Computed values

compound, symmetry, system, theory, remark, γ_surf [J/m2]
(100)-oriented In2Pd surface, "I4/mcm, tetragonal", 9.8 Å thick film, BLYP, doubtful: it includes the strain energy of another functional's geometry, 0.3
(001)-oriented Ca4Mg surface, "P-42_1c, tetragonal", 7.7 Å thick film, SevenNet-l3i5 (machine-learned potential), -, 0.4
(110)-oriented HgSeTeZn surface, "Pmn2_1, orthorhombic", 7.7 Å thick film, optPBE-vdW, doubtful: it includes the strain energy of another functional's geometry, 0.4
Fe3Al5, P4/mmm, "(110) surface, 10.4 Å film", PET-OMat-S (machine-learned potential), -, 1.8